orthorhombic Ni9Mo2Ti (space group Fmmm) by PET-OMat-S (machine-learned potential) -> modulus of rigidity (Hill average) 87.41 GPa, E_VRH 230.4 GPa, Poisson's ratio (Voigt–Reuss–Hill average) 0.318, polycrystalline longitudinal elastic wave velocity vl 6.027 km/s, S-wave velocity of the polycrystalline material 3.114 km/s, Debye temperature from elastic constants 456.1 K
tetragonal SnIn2CdAs4 (space group I-42m) by rev-vdW-DF2 -> modulus of rigidity (Hill average) 22.58 GPa, E_VRH 58.60 GPa, stiffness matrix element C11 67.95 GPa, stiffness matrix element C12 38.70 GPa, stiffness matrix element C13 38.43 GPa, stiffness matrix element C33 66.99 GPa